Within r2SCAN+rVV10, In2BeAt4 [Fd-3m] is found to have a density of 6.31 g/cm3 and an E_compound − E_competing phases of 93 meV atom⁻¹.
Within r²SCAN, Ir7Lu4Si6 [Im-3m] is found to have a density of 13.53 g/cm3, an E_compound − E_competing phases of -1 meV atom⁻¹, an E_coh of 6.72 eV/atom and an electronic DOS g(E_F) of 0.31 per eV per atom.
Within PBE, CoFeSc [Cmcm] is found to have a density of 6.31 g/cm3, an E_compound − E_competing phases of 10 meV atom⁻¹, an E_coh of 5.00 eV/atom and an electronic DOS g(E_F) of 0.91 per eV per atom.
Mg7Nd [P4/mmm] was studied in PBE, where its density equals 2.65 g/cm3 and its electronic DOS g(E_F) equals 0.49 per eV per atom.
Within r2SCAN+rVV10, Bi2Hg2Os7Hf9 [P4mm] is found to have a density of 16.19 g/cm3, an E_compound − E_competing phases of 49 meV atom⁻¹, an E_coh of 6.89 eV/atom and an electronic DOS g(E_F) of 0.31 per eV per atom.
thortveitite-type Er2Si2O7 was studied in r²SCAN, where its density equals 5.97 g/cm3 and its E_compound − E_competing phases equals -25 meV atom⁻¹. In the lab, it shows a density of 5.81 g/cm³ (type C (monoclinic), powder, X-ray density).
Fe5Sc3O12 [Ia-3d] was studied in r2SCAN+U, where its density equals 4.60 g/cm3.
Within PBE, Cr3B2 [P4/mbm] is found to have a density of 6.60 g/cm3, an E_coh of 5.41 eV/atom and an electronic DOS g(E_F) of 0.79 per eV per atom. In experiments on Cr3B2 (phase not stated), the density is 6.14 g/cm³ (288 K).